cassiterite (tin dioxide), substitutional Pd on the Sn site, charge +1, spin 1/2, about C2v symmetry, nucleus: Sn with 6 O at 2.02 to 2.27 Å, 2.27 Å from the atom with the most spin, mean of 2 alike
functional: DD-PBE0 on HSE06 geometries
remark: the isotropic part lacks core polarization
Fermi contact term of the ¹¹⁹Sn hyperfine interaction: 67.1 MHz
anisotropic ¹¹⁹Sn hyperfine coupling constant b (A∥ = a + 2b): 4.09 MHz